compound	space group	theory	remark	lowest ω_opt(Γ) (< 0 if imaginary) [1/cm]
Cu1 La1 O1	P4/nmm	r2SCAN	doubtful	-60.82